Simulation summary

crystal; space group; case; theory; remark; result
Ta2LiKO6; R3; -; r2SCAN+D3(BJ)-ATM; -; ΔHf -2.90 eV atom⁻¹
W2N; R-3m; -; DFT-PBEsol; -; DOS within ~0.4 eV of EF 0.544 states/eV per atom
PtTe2 (platinum ditelluride); -; nanosheet, 180°-twisted bilayer, Te-on-Te stacking; PBE+D3(BJ); -; conduction band minimum below the vacuum level 4.21 eV
TaNbW2Mo2; Amm2; 1 + 1 superlattice; r2SCAN+rVV10; doubtful: it includes the strain energy of another functional's geometry; ΔHf -0.05 eV atom⁻¹
GaInScN3; Imm2; -; DFT-PBE; -; average volume per atom 11.5 A^3/atom
MoTe2 (molybdenum ditelluride); -; nanosheet; r2SCAN+rVV10; -; ΔHf -0.22 eV atom⁻¹
TaYSi2; Pmc21; -; DFT-r2SCAN; -; DOS within ~0.4 eV of EF 0.301 states/eV per atom
GaS (gallium(II) sulfide); -; nanosheet, double layer, interlayer rotation 180°, S at the Ga top site; HSE06@PBE; -; ionisation energy 6.44 eV
Hg2ZnSTe2; P3m1; -; DFT (LDA); -; average volume per atom 28.4 A^3/atom
Li2BrCl; R-3m; 4 + 4 superlattice; DFT-PBE; -; "mass per unit volume 2.824 g/cm³; average nearest-neighbour interatomic distance 2.663 Å; lattice constant a 3.776 Å; unit-cell edge length c 73.86 Å; mean bond length at the Cl site for 6-fold coordination 2.624 Å; mean bond length at the Br site for 6-fold coordination 2.714 Å"
Fe4AlZr; Pmma; 2/2 SL; DFT-PBEsol; -; mean bond length at the Al site for 16-fold coordination 2.809 Å
GaTe (gallium telluride); -; nanosheet, 2L, parallel, top-layer Te over bottom-layer Ga; PBE+D3(BJ); doubtful; conduction band minimum below the vacuum level 4.00 eV
full-Heusler FeCo2Ge; -; -; DFT (LDA); -; largest atomic spin magnetic moment 2.696 μB
WSSe; -; nanosheet, 2L, parallel, top-layer S over bottom-layer W; PBE+D3(BJ); doubtful; ionisation energy 4.33 eV
GaInSSe; -; nanosheet, double layer, interlayer rotation 180°, Se at the S top site; PBE+D3(BJ); doubtful; conduction band minimum below the vacuum level 4.66 eV
Ba2TeSe; P4/nmm; 4/4 SL; DFT-PBEsol; -; directionally averaged hole effective mass (harmonic mean) 0.379 m_e
SnSSe; -; nanosheet, double layer, interlayer rotation 180°, Se at the S top site; rev-vdW-DF2; doubtful; ionisation energy 6.56 eV
CrZrCN; P3m1; -; DFT-PBE; -; total magnetic moment per atom 0.45 μB per atom
TaVCN; Pmn21; 1 + 1 superlattice; revTPSS; -; DOS within ~0.4 eV of EF 0.602 states/eV per atom
TaSSe; -; nanosheet, 2L, parallel, top-layer Se over bottom-layer S; DFT-r2SCAN; doubtful; E_vac − EF 5.87 eV
WSeTe; -; nanosheet, double layer, interlayer rotation 180°, Te at the Se top site; HSE06@PBE; -; theoretical energy band gap 1.32 eV
PbSnCSi; Pm; 4/4 SL; DFT-PBEsol; -; average volume per atom 22.4 A^3/atom
GeBi2SeTe3; -; nanosheet, 2L, parallel, top-layer Se over bottom-layer Bi; DFT-PBEsol; doubtful: it includes the strain energy of another functional's geometry; adhesion energy between the two layers 0.172 J m⁻²
ScInO3; P3m1; 3 + 3 superlattice; MACE-MPA-0 (machine-learned potential); -; average volume per atom 12.1 A^3/atom
Sn2Pb2SSe3; Pm; 2 + 2 superlattice; rev-vdW-DF2; -; ΔHf -0.54 eV atom⁻¹
ZnMgAuNi; P4/mmm; 2/2 SL; DFT-PBE; doubtful; unit-cell edge length c 14.39 Å
AlGaAs2; Cm; -; DFT-PBEsol; -; ΔHf -0.37 eV atom⁻¹
InTe; -; sheet, two layers, turned 180°, Te over a hollow; PBE+D3(BJ); -; "lattice constant a 4.306 Å; average nearest-neighbour interatomic distance 2.817 Å; thickness excluding van der Waals radii 14.17 Å; spacing d between monolayer centers in the bilayer 8.591 Å"
Al2Fe4WV; P4/mmm; 1/1 SL; DFT-PBEsol; -; average volume per atom 11.7 A^3/atom
NbWMo6; Pmmm; 2 + 2 superlattice; optB88-vdW; -; DOS within ~0.4 eV of EF 0.568 states/eV per atom
Zn2Al2Ni3Mn; P4mm; 2/2 SL; WC; -; total magnetic moment per atom 0.30 μB per atom
PbSnPt3TeS; R3m; 2/2 SL; DFT-PBEsol; doubtful: it relaxed to a cell whose proportions differ from the given one's by over 8%; theoretical energy band gap 0.00 eV